Simulation summary

compound & case & functional & remark & result \\
\hline
amorphous SiO2 film surface with an areal OH density of 4.1/nm² & reaction [C10H22Si]H* + RuO4 → [C10H22Si]ORuO2(OH)* at a full inhibitor layer of (dimethylamino)dimethyl(octyl)silane (bound by SiMe2(nOct)(NMe2) + H* → SiC10H23* + C2H7N; 2.8 per nm²), cell footprint 1.45 nm² & r2SCAN+rVV10 & one patch of a glass that a learned potential made; the reference layer relaxed to a lower form; the slab has a lower form & H–O distance between the reacting atoms in the transition state 1.17 Å; C–O distance between the reacting atoms in the transition state 2.53 Å; C–H distance between the reacting atoms in the transition state 1.41 Å \\
bare Ru(10-10) surface & reaction [C6H5N]H* + MoO2Cl2 → [C6H5N]MoOCl2(OH)* at a full inhibitor layer of aniline (bound by aniline → C6H6N* + ½ H2; 3.3 per nm²), cell footprint 0.92 nm² & r2SCAN+rVV10 & an unconfirmed saddle; its electronic state is in doubt; r2SCAN+rVV10's magnetism here may be an artefact & H–O distance between the reacting atoms in the transition state 1.21 Å; Mo–N distance between the reacting atoms in the transition state 2.11 Å; N–H distance between the reacting atoms in the transition state 1.31 Å \\